Calculated properties

With r2SCAN meta-GGA, we obtain for the Ge_Al-Hf_Al complex in α-Al2O3 in R-3c (charge -2) (remark: such values missed their lab check, which had only other elements) an initial-state Al 2p binding-energy shift from the perfect crystal (mean over 3 atoms 3.2 Å from the defect's centre) of -0.83 eV and an initial-state Al 2p binding-energy shift from the perfect crystal (one atom 3.8 Å from the defect's centre) of -0.88 eV.